Computed values

- PbCa (P4/mmm, #123): r²SCAN number of 6s electrons per lead atom in filled states 1.8, centre of gravity of the occupied Pb 6s states with respect to the Fermi energy -8.53 eV, number of 6p electrons per lead atom in filled states 3.4, centre of gravity of the occupied Pb 6p states with respect to the Fermi energy -1.86 eV
- ZnAu2CuSc4 (R-3m, #166): r²SCAN number of 3d electrons per zinc atom in filled states 9.9, centre of gravity of the occupied Zn 3d states with respect to the Fermi energy -7.42 eV
- Pd4Ti2ZrAs4 (Pm, #6): r²SCAN number of 4s electrons per arsenic atom in filled states 1.6, centre of gravity of the occupied As 4s states with respect to the Fermi energy -12.06 eV, number of 4p electrons per arsenic atom in filled states 3.8, centre of gravity of the occupied As 4p states with respect to the Fermi energy -4.13 eV
- Ga4ZnCa (Cmcm, #63): r²SCAN number of 3d electrons per zinc atom in filled states 9.9, centre of gravity of the occupied Zn 3d states with respect to the Fermi energy -8.07 eV, number of 4s electrons per gallium atom in filled states 1.3, centre of gravity of the occupied Ga 4s states with respect to the Fermi energy -6.01 eV, number of 4p electrons per gallium atom in filled states 2.3, centre of gravity of the occupied Ga 4p states with respect to the Fermi energy -3.61 eV
- C8H4FNO2 (P21/c, #14): r2SCAN+rVV10 number of 2p electrons per nitrogen atom in filled states 3.6, occupied N 2p band centre relative to the VBM -6.04 eV, number of 2p electrons per fluorine atom in filled states 5.3, occupied F 2p band centre relative to the VBM -5.92 eV
- AuCu2Pd (Pmmn, #59): r²SCAN number of 4d electrons per palladium atom in filled states 9.5, centre of gravity of the occupied Pd 4d states with respect to the Fermi energy -2.70 eV, number of 3d electrons per copper atom in filled states 9.8, centre of gravity of the occupied Cu 3d states with respect to the Fermi energy -2.34 eV, number of 5d electrons per gold atom in filled states 9.7, centre of gravity of the occupied Au 5d states with respect to the Fermi energy -4.80 eV
- ZrTi6Sn6 (P6/mmm): r²SCAN number of 4d electrons per zirconium atom in filled states 3.1, centre of gravity of the occupied Zr 4d states with respect to the Fermi energy -1.60 eV, number of 3d electrons per titanium atom in filled states 3.0, centre of gravity of the occupied Ti 3d states with respect to the Fermi energy -1.52 eV, number of 5s electrons per tin atom in filled states 1.4, centre of gravity of the occupied Sn 5s states with respect to the Fermi energy -7.54 eV
- C8H2O4Br4 (C2/m): r2SCAN+rVV10 number of 4p electrons per bromine atom in filled states 5.0, occupied Br 4p band centre relative to the VBM -2.30 eV
- AuPt3Pd12 (P4/mmm, #123): r²SCAN number of 4d electrons per palladium atom in filled states 9.3, centre of gravity of the occupied Pd 4d states with respect to the Fermi energy -2.59 eV, number of 5d electrons per platinum atom in filled states 8.9, centre of gravity of the occupied Pt 5d states with respect to the Fermi energy -2.98 eV, number of 5d electrons per gold atom in filled states 9.7, centre of gravity of the occupied Au 5d states with respect to the Fermi energy -4.07 eV
- SnAu2Mg3 (P4/mmm, #123): r²SCAN number of 5d electrons per gold atom in filled states 9.8, centre of gravity of the occupied Au 5d states with respect to the Fermi energy -5.11 eV, number of 5s electrons per tin atom in filled states 1.7, centre of gravity of the occupied Sn 5s states with respect to the Fermi energy -7.24 eV, number of 5p electrons per tin atom in filled states 3.3, centre of gravity of the occupied Sn 5p states with respect to the Fermi energy -3.10 eV
- CrRu6Ir2 (C2/m): r²SCAN number of 3d electrons per chromium atom in filled states 5.0, centre of gravity of the occupied Cr 3d states with respect to the Fermi energy -2.20 eV, number of 4d electrons per ruthenium atom in filled states 7.2, centre of gravity of the occupied Ru 4d states with respect to the Fermi energy -3.30 eV, number of 5d electrons per iridium atom in filled states 7.8, centre of gravity of the occupied Ir 5d states with respect to the Fermi energy -3.92 eV
- Ga5Pt2La4 (P2/m, #10): r²SCAN number of 5d electrons per lanthanum atom in filled states 2.1, centre of gravity of the occupied La 5d states with respect to the Fermi energy -2.43 eV, number of 4f electrons per lanthanum atom in filled states 0.2, centre of gravity of the occupied La 4f states with respect to the Fermi energy -1.73 eV, number of 5d electrons per platinum atom in filled states 8.9, centre of gravity of the occupied Pt 5d states with respect to the Fermi energy -3.52 eV
- K5TcO4Cl2 (Amm2): r²SCAN number of 3p electrons per potassium atom in filled states 6.0, occupied K 3p band centre relative to the VBM -14.72 eV, number of 4d electrons per technetium atom in filled states 4.7, occupied Tc 4d band centre relative to the VBM -4.99 eV, number of 2p electrons per oxygen atom in filled states 5.0, occupied O 2p band centre relative to the VBM -4.24 eV
- YLiCs2At6 (Fm-3m, #225): r2SCAN+rVV10 number of 5p electrons per cesium atom in filled states 6.0, occupied Cs 5p band centre relative to the VBM -7.98 eV, number of 4d electrons per yttrium atom in filled states 1.8, occupied Y 4d band centre relative to the VBM -2.22 eV, number of 6p electrons per astatine atom in filled states 5.5, occupied At 6p band centre relative to the VBM -1.44 eV
- Ni2Ti3VP6O24 (P1, #1): r2SCAN+U number of 3p electrons per phosphorus atom in filled states 1.0, occupied P 3p band centre relative to the VBM -7.84 eV, number of 2p electrons per oxygen atom in filled states 5.0, occupied O 2p band centre relative to the VBM -5.60 eV
- Co4HfSc (F-43m, #216): r²SCAN number of 3d electrons per scandium atom in filled states 2.0, centre of gravity of the occupied Sc 3d states with respect to the Fermi energy -2.32 eV, number of 5d electrons per hafnium atom in filled states 3.2, centre of gravity of the occupied Hf 5d states with respect to the Fermi energy -2.62 eV, number of 3d electrons per cobalt atom in filled states 7.8, centre of gravity of the occupied Co 3d states with respect to the Fermi energy -2.42 eV
- Pt3BaGe3 (Pm-3n, #223): r²SCAN number of 5p electrons per barium atom in filled states 6.0, centre of gravity of the occupied Ba 5p states with respect to the Fermi energy -13.92 eV, number of 5d electrons per platinum atom in filled states 9.0, centre of gravity of the occupied Pt 5d states with respect to the Fermi energy -3.80 eV, number of 4s electrons per germanium atom in filled states 1.6, centre of gravity of the occupied Ge 4s states with respect to the Fermi energy -9.09 eV
- RuLa2Ca2 (P4/mmm, #123): r²SCAN number of 5d electrons per lanthanum atom in filled states 2.4, centre of gravity of the occupied La 5d states with respect to the Fermi energy -1.51 eV, number of 4f electrons per lanthanum atom in filled states 0.2, centre of gravity of the occupied La 4f states with respect to the Fermi energy -1.52 eV, number of 4d electrons per ruthenium atom in filled states 7.6, centre of gravity of the occupied Ru 4d states with respect to the Fermi energy -2.12 eV
- CdSrAs2O7 (P-1, #2): r²SCAN number of 2p electrons per oxygen atom in filled states 5.0, occupied O 2p band centre relative to the VBM -2.16 eV
- In9Ir3Ca2 (Cmcm, #63): r²SCAN number of 5d electrons per iridium atom in filled states 8.2, centre of gravity of the occupied Ir 5d states with respect to the Fermi energy -2.42 eV, number of 5s electrons per indium atom in filled states 1.1, centre of gravity of the occupied In 5s states with respect to the Fermi energy -5.87 eV, number of 5p electrons per indium atom in filled states 2.2, centre of gravity of the occupied In 5p states with respect to the Fermi energy -3.36 eV
- K8Sb2Po (Immm, #71): r2SCAN+rVV10 number of 3p electrons per potassium atom in filled states 6.0, occupied K 3p band centre relative to the VBM -14.91 eV, number of 5s electrons per antimony atom in filled states 1.8, occupied Sb 5s band centre relative to the VBM -7.26 eV, number of 5p electrons per antimony atom in filled states 4.8, occupied Sb 5p band centre relative to the VBM -0.37 eV
- Sr2InGa3 (Fmmm): r²SCAN number of 5s electrons per indium atom in filled states 1.1, centre of gravity of the occupied In 5s states with respect to the Fermi energy -5.80 eV, number of 5p electrons per indium atom in filled states 2.6, centre of gravity of the occupied In 5p states with respect to the Fermi energy -1.97 eV, number of 4s electrons per gallium atom in filled states 1.1, centre of gravity of the occupied Ga 4s states with respect to the Fermi energy -6.45 eV
- ScTlSe4 (P4/nbm, #125): r2SCAN+rVV10 number of 6s electrons per thallium atom in filled states 1.9, occupied Tl 6s band centre relative to the VBM -5.33 eV, number of 6p electrons per thallium atom in filled states 0.9, number of 3d electrons per scandium atom in filled states 1.7, occupied Sc 3d band centre relative to the VBM -3.08 eV, number of 4p electrons per selenium atom in filled states 4.4
- Sn3CaI8 (R-3m, #166): r2SCAN+rVV10 number of 5s electrons per tin atom in filled states 2.0, occupied Sn 5s band centre relative to the VBM -5.42 eV, number of 5p electrons per tin atom in filled states 1.7, number of 5p electrons per iodine atom in filled states 5.3, occupied I 5p band centre relative to the VBM -2.18 eV